{"formula": "amorphous InGaZnO4", "case": "O atom (neighbours Zn at 1.97 Å (which has 5 O), Zn at 2.00 Å (4 O), In at 2.12 Å (5 O), Ga at 2.18 Å (5 O); 3.47 Å from the defect) at an O vacancy (charge +1; the missing O was bonded to 2 In, 1 Ga and 1 Zn; nearest metals Zn at 2.2 Å, In at 2.3 Å, In at 2.3 Å, Ga at 2.5 Å and Zn at 3.3 Å)", "xc": "r2SCAN meta-GGA", "remark": "not checked against measurements; a learned potential made the glass; the structure isn't a minimum in HSE06; it may ionize in a larger cell; this form is never the stable one in HSE06", "¹⁷O a_iso [MHz]": -60.3, "¹⁷O hyperfine principal value (smallest in magnitude) [MHz]": -49.7, "oxygen-17 principal hyperfine parameter A of intermediate magnitude [MHz]": -50.1, "largest-magnitude principal value of the ¹⁷O hyperfine tensor [MHz]": -81.2}
{"formula": "α-cristobalite SiO2(101) with 4.9 single silanols per nm²", "case": "surface O atom (bonded to Si, and to Mo of the adsorbate; 0.3 Å below the adsorbate-free surface's top heavy atom) beside the adsorbed product of the step O-MoCl4* + AlMe3 → O-MoMeCl3* + AlMe2Cl (earlier: MoCl5 binds at O-H and loses Cl as HCl), coverage 0.61 per nm²", "xc": "r2SCAN ΔSCF on r2SCAN+rVV10 geometries", "remark": "its lab check passed, but had no case like this; the product may have lower forms", "O 1s binding energy (referenced to the vacuum level of the adsorbate-free surface, calibrated to one measured line) [eV]": 538.40, "O 1s BE shift from the substrate signal [eV]": 0.42, "initial-state component of the O 1s binding energy shift with respect to the substrate line [eV]": 1.64, "O 1s core-level shift from the substrate line (final-state part only) [eV]": -1.22}
{"formula": "unsupported 5-cation-layer HfO2 (101) slab cleaved from the tetragonal P42/nmc phase", "case": "indexed on a 3.6 × 3.6 × 5.2 Å cell, at -1.5% biaxial strain, bare", "xc": "LDA on r2SCAN+rVV10 geometries", "remark": "not checked against measurements", "specific surface energy (mean of both faces, relative to the equally strained crystal) [J/m2]": 1.3, "formation energy from unstrained monoclinic (P21/c) bulk [meV per cation]": 477.8, "E_bulk(parent crystal, same strain) − E_bulk(monoclinic P21/c, unstrained) [meV per cation]": 117.0, "magnitude of the vacuum potential step across the slab [eV]": 0.00}